## ZnGaInO4 (P2/m, No. 10), Se incorporated on the O sublattice (SeO), ordered cations, at the O site with nearest neighbours 2 Ga + 2 Zn (d_avg = 2.03 Å), spin moment 0 μB in the +2 charge state and 1 μB in the +1 charge state
HSE06 results
remark: one charge is never the lowest (negative U); such values missed their lab check
reorganisation energy λ for q = +2, starting at the q = +1 equilibrium geometry: 1.78 eV

## tetragonal HfO2 (P42/nmc) with cation sites 12.5% occupied by P and 3.12% vacant as charge compensation, fully relaxed, single Hf27P4O64 SQS
LDA results
remark: not checked against measurements; the tetragonal cell is distorted, and is tetragonal only on average
mean optical dielectric constant: 4.79

## SiClN(C(CH3)(NCH3))(CH3)* → Me-amd* + SiCl* on the Si-terminated NiSi2(111) surface, Me-amd: N,N'-dimethylacetamidinate
r2SCAN+rVV10//rev-vdW-DF2 results
remark: the same calculation in rev-vdW-DF2 missed its lab check
activation energy (E_a) relative to the adsorbed reactant state: 1.01 eV

## quartz (SiO2) (P3221, No. 154), F interstitial defect neighboring a H interstitial defect (F_i–H_i), charge -1, spin 1/2, about C1 symmetry, nucleus: H with 1 Si at 2.18 Å and 3 O at 2.29 to 2.43 Å, part of the defect and with the most spin
HSE06 results
remark: this charge is never the stable one
isotropic ¹H HFCC a_iso: 1405 MHz
¹H anisotropic hyperfine constant b (A∥ = a + 2b): 3.17 MHz
spin density integrated over the atom's Voronoi cell: 0.814 electrons
s-orbital spin population in the atom's PAW sphere: 0.375 electrons
net p-electron spin within the atom's projector augmented-wave sphere: 0.001 electrons

## gaseous Si(nPr)(OMe)2, name: dimethoxo(propyl)silicon
ωB97M-V//ωB97X-D3(BJ) results
remark: not checked against measurements
ionisation energy (vertical): 7.01 eV
adiabatic ionization energy (AIE): 5.63 eV
E(neutral) − E(anion) with both at the neutral equilibrium geometry: 0.46 eV
EA (adiabatic): 1.30 eV
vertical electron detachment energy of the anion: 1.98 eV

## cluster of 5 Ti atoms on freestanding single-layer MoS2 with one S vacancy per 16 top-layer S sites, lowest in energy among the heaped or upright isomers
r2SCAN+rVV10 results
min. d(Ti–Ti), intracluster: 2.42 Å
shortest bond length to surface S: 2.26 Å
Σq_Bader over the cluster atoms: 2.95 e
net Hirshfeld spin moment of the cluster: 5.5 μ_B
E_adh, frozen free-cluster reference (positive = bound): 9.05 eV

## H2O* + Cl* → HCl* + OH* on Ni(111)
optB88-vdW//rev-vdW-DF2 results
remark: the same calculation in rev-vdW-DF2 missed its lab check
ΔE‡ from the separately adsorbed reactants: 1.25 eV

## Cl* + NH3* → HCl* + NH2* on Si-terminated NbSi2(10-12)
RPBE//rev-vdW-DF2 results
ΔE‡ from the separately adsorbed reactants: 1.27 eV

## the gas-phase dissociative electron attachment e⁻ + NbOBr → NbBr⁻ + O
r2SCAN-D4//ωB97X-D3(BJ) results
remark: not checked against measurements; a ground state's spin is unsure
thermodynamic threshold energy at 0 K: 6.28 eV

## CH3CHCHC(ads) → CH2CHCHC(ads) + H(ads) on the Ir(111) surface
harmonic transition-state theory on rev-vdW-DF2 results
remark: this method missed its lab check on barriers
log10(k_1/s⁻¹), forward step, T = 200 °C: 6.9
log10(k_1/s⁻¹), forward step, T = 300 °C: 7.9
log10(k_1/s⁻¹), forward step, T = 400 °C: 8.6
log10 of the site-normalized backward rate constant in s⁻¹ at unit coverages, 300 °C: 5.6

## gaseous Ir(PF3)4, name: tetrakis(trifluorophosphine)iridium
PBE0-D3(BJ)//ωB97X-D3(BJ) results
remark: not checked against measurements
ionisation energy (vertical): 8.11 eV
adiabatic ionization energy (AIE): 7.03 eV
E(neutral) − E(anion) with both at the neutral equilibrium geometry: 2.81 eV
EA (adiabatic): 3.90 eV
vertical electron detachment energy of the anion: 4.82 eV

## reaction Ru(CH2CHCHCH2)(PhEt)* + O* → Ru(cyclo[C(CHCH3)CHCHCHCHCH])(CH2CHCHCH2)* + OH* on Ru(0001), PhEt: ethylbenzene
harmonic transition-state theory on RPBE//rev-vdW-DF2 results
remark: the barrier may be too low, as DFT didn't follow the whole path
log₁₀(k_1/s⁻¹), forward step, per site with θ = 1 for each adsorbed reactant, T = 200 °C: -1.2
log₁₀(k_1/s⁻¹), forward step, per site with θ = 1 for each adsorbed reactant, T = 300 °C: 1.3
log₁₀(k_1/s⁻¹), forward step, per site with θ = 1 for each adsorbed reactant, T = 400 °C: 3.1
log10 of the site-normalized backward rate constant in s⁻¹ at unit coverages, 300 °C: 0.7

## a free-standing (011) film of 8 cation layers cut from polar orthorhombic (Pca21) HfO2, polar axis c, with 3 × (O added as a peroxide) on each face per 37 Å² cell
r2SCAN+rVV10 results
remark: not checked against measurements; includes the effect of the field from its faces' net charge; rough, as the bare film leaves this phase
surface peroxide formation energy E_f per extra O atom (bare slab reference, O2 reservoir, negative if favorable): 0.653 eV

## wurtzite GaN (P63mc, No. 186), N-on-Ga antisite defect (NGa), lowest formation energy configuration for each q
r2SCAN results
remark: not checked against measurements
transition level ε(+2/+1) measured from the VBM: 0.45 eV
dε(+2/+1)/dP, referenced to the VBM: -45 meV/GPa
rate of change with pressure of E_C − E_T for the (+2/+1) level: 81 meV/GPa

## acac adsorbed on Mo(111), acac: acetylacetonate
rev-vdW-DF2 results
Bader charge on the adsorbate (net): -1.66 e
ΔWF on adsorption, 1.2 nm² per adsorbate: -0.34 eV
wavenumber of the stiffest harmonic adsorbate mode: 3017 cm-1

## gas-phase dissociative ionization e⁻ + BH(OtBu) → B(OtBu)⁺ (as loosely held pieces) + H + 2 e⁻
r2SCAN-D4//ωB97X-D3(BJ) results
remark: not checked against measurements
thermodynamic threshold energy at 0 K: 10.37 eV

## β-Si3N4, Si-on-N antisite defect neighboring a vacant N site (SiN–VN), charge -1, spin 1/2, on the N site with 3 Si at a mean 1.74 Å and the N site with 3 Si at a mean 1.74 Å, about C1 symmetry, nucleus: N with 3 Si at 1.72 to 1.77 Å, 1.77 Å from the atom with the most spin
HSE06 results
remark: this charge is never the stable one
net p-electron spin within the atom's projector augmented-wave sphere: 0.040 electrons

## Ge-doped m-Hf0.5Zr0.5O2 (P21/c), 3.12 cat% Ge, fully relaxed, single Zr16Hf15GeO64 SQS
HSE06 results
remark: not checked against measurements
mean optical dielectric constant: 4.38

## Ga+Ta co-substituted ZrO2 with the tetragonal P42/nmc structure (cation-site fractions: 3.12% Ga, 3.12% Ta), fully relaxed, single Zr30GaTaO64 SQS
r2SCAN results
remark: not checked against measurements
mean optical dielectric constant: 5.05

## MoAl5 (R-3c, No. 167), vacant Al site (VAl)
PBEsol results
remark: the same calculation in r2SCAN missed its lab check on diffusion in compounds
migration barrier perpendicular to the c axis: 0.47 eV
sum of defect formation energy and basal-plane migration barrier, stoichiometric crystal at 300 °C: 1.37 eV
migration energy along the c axis: 0.64 eV
activation energy for diffusion along c (formation + migration), stoichiometric crystal at 300 °C: 1.54 eV

## AlN glass, reaction Al-N + HBr → Al-Br + H-N of one molecule with one Al-N bond, at one 2.06 Å bond picked as typical, with the attacked Al bonded to 4 N, and the leaving N to 5 Al at angles of 90°, 96°, 110° and 154° to the bond, before the molecule comes
r2SCAN+rVV10 results
remark: a learned potential made the glass
net charge on the attacked Al by Bader partitioning: 2.39 e
Bader charge of the leaving nitrogen: -2.44 e

## In-Ga-O in the amorphous phase (In:Ga at. ratio 3:1), O atom (bonded to 4 In; 2.85 Å from the defect) at an O vacancy holding one H (charge -1; as H on metal; the missing O was bonded to 3 In and 1 Ga; nearest metals In at 2.0 Å, Ga at 2.1 Å, In at 2.5 Å, In at 3.3 Å and In at 3.6 Å)
HSE06 on r2SCAN geometries results
remark: such values missed their lab check; a learned potential made the glass; it may ionize in a larger cell; metals trap two of the electrons, and in HSE06 such forms are almost never as stable as charge +1; includes a lasting rearrangement of the glass
nuclear quadrupole coupling constant C_Q of ¹⁷O: -2.23 MHz

## gas-phase reaction ScCp3 → ScCp2 + Cp
a collision-limit estimate on CCSD(T)//PBE0-D3(BJ) results
remark: not checked against measurements
log10 of an upper bound on the high-pressure rate constant in s⁻¹ at 200 °C: -13.3
log10 of an upper bound on the high-pressure rate constant in s⁻¹ at 300 °C: -7.3
log10 of an upper bound on the high-pressure rate constant in s⁻¹ at 400 °C: -3.1

## amorphous In-Ga-Zn oxide (In:Ga:Zn = 1:1:4), O atom (neighbours Ga at 1.88 Å (which has 5 O), Zn at 1.93 Å (4 O), In at 2.06 Å (5 O)), defect-free, quenched sample 1
r2SCAN results
remark: not checked against measurements; a learned potential made the glass
initial-state oxygen 1s core-electron binding energy minus its mean value in the film without defects: -0.32 eV

## Fe + Ru system (two neutral atoms in free space), lowest electronic state found, relative to the separated-atom limit
scalar-relativistic CCSD(T) results
remark: not checked against measurements; less sure, as one determinant describes the pair poorly
interaction energy at a separation of 1 Å: 102.5 eV
interaction energy at a separation of 1.6 Å: 2.179 eV
interaction energy at a separation of 1.8 Å: -1.029 eV
interaction energy at a separation of 2 Å: -1.662 eV

## amorphous mixed oxide of indium, gallium and zinc in the atomic proportions 5:1:6, Zn atom (neighbours O at 1.90, 2.01, 2.02 and 2.05 Å; H at 1.71 Å; nearest metal Zn at 2.88 Å; 1.71 Å from the defect) at an O vacancy holding two H (charge +1; as two H on metals; the missing O was bonded to 2 In and 1 Ga; nearest metals Ga at 1.7 Å, In at 2.1 Å, Zn at 3.1 Å, In at 3.3 Å and Zn at 3.3 Å)
LAK on r2SCAN geometries results
remark: a learned potential made the glass; the structure isn't a minimum in HSE06; the isotropic part lacks core polarization; this form is never the stable one in HSE06
⁶⁷Zn isotropic hyperfine parameter A_iso: -69.6 MHz
smallest-magnitude principal value of the ⁶⁷Zn hyperfine tensor: -46.5 MHz
zinc-67 principal hyperfine parameter A of intermediate magnitude: -69.7 MHz
largest-magnitude principal component of the zinc-67 hyperfine interaction: -92.6 MHz

## SiH3⁻ formation via Co atom loss upon electron attachment to gas-phase Co(SiH3)
r2SCAN-D4//ωB97X-D3(BJ) results
remark: not checked against measurements
thermodynamic threshold energy at 0 K: 1.13 eV

## 4H-SiC, Er incorporated on the Si sublattice (ErSi), 4H, Si(k) site, q = -1, defect concentration 1×10²⁰ cm⁻³, free-carrier scattering neglected
PBEsol (partly with r2SCAN force constants) + T-matrix and Boltzmann transport results
remark: the same calculation in r2SCAN missed its lab check on dopants that give free carriers; the defect's scattering is probably a little low; from a small supercell, whose images affect the defect strongly
phonon thermal conductivity normal to the c-axis at 300 K: 131 W/(m·K)
lattice thermal conductivity along the c axis at 300 K: 114 W/(m·K)

## CHCC adsorbed on Al-terminated RuAl(100)
RPBE//rev-vdW-DF2 results
remark: the same calculation in rev-vdW-DF2 missed its lab check
formation energy relative to CH4(g) and H2(g): 5.46 eV

## P substituting for Cu at the (211) twin boundary in θ-CuAl2, 1.36 solute atoms/nm²
PBEsol + Landauer transport results
remark: the same calculation in r2SCAN missed its lab check on pure metals' clean boundaries; may include another fault beside the boundary; may not be converged
solute-induced increase in specific grain boundary resistance: 0.056 fΩ m²
areal resistance: 0.922 fΩ m²
R̄: 47.7 %
Landauer G/A: 0.5168 ×10¹⁵ S/m²

## step from cyclo[CCH2CH2CHCHCH2CH2CH]* and O* (initial state) to cyclo[CCH2CH2CHCHCHCH2CH]* and OH* (final state) on the Rh(211) facet
r2SCAN+rVV10//rev-vdW-DF2 results
remark: the same calculation in rev-vdW-DF2 missed its lab check; a lower path, on which other bonds change too, may exist; the slab's lower magnetic state isn't used
ΔE‡ from the separately adsorbed reactants: 1.58 eV

## molecular N2 interstitial defect in amorphous GaZnO (Ga/Zn = 5/1), q = 0, uncoordinated N2 molecule, no metal bonded to either N
r2SCAN results
remark: a learned potential made the glass
bond distance R_N–N: 1.093 Å
harmonic wavenumber of the highest localised defect vibration (host immobilised): 2400 cm-1
average net Bader charge on that N: -0.04 e